Computed values

When Ca3AsN (Pnma) is calculated with HSE06 hybrid DFT, the calculated band gap is 1.68 eV. We ran HSE06 hybrid DFT on MgSnO3 (R3c) and found that its calculated band gap is 4.14 eV. Experimentally, MgSnO3 (phase not stated) has an optical gap of 3.38 eV (film, direct allowed, spray-deposited from 1:1 Mg:Sn solution, annealed at 500 C, Tauc plot). When Al2(CN2)C (P-4m2) is calculated with evGW0, the calculated band gap is 3.35 eV. We ran HSE06 hybrid DFT on Zn2AsI (I-42d) and found that its calculated band gap is 2.24 eV. We ran G0W0 with spin-orbit coupling on Al2GeSe (P-4m2) and found that its calculated band gap is 1.44 eV. When Mg2Ga2Se2S3 (P1) is calculated with G0W0 with spin-orbit coupling, the calculated band gap is 3.88 eV. We ran GW (G₀W₀@r2SCAN) on MgBe2Se3 (Cmc21) (start: r²SCAN) and found that its calculated band gap is 5.19 eV. When In5SnSb3Te (C2221) is calculated with HSE06 hybrid DFT, the calculated band gap is 0.36 eV.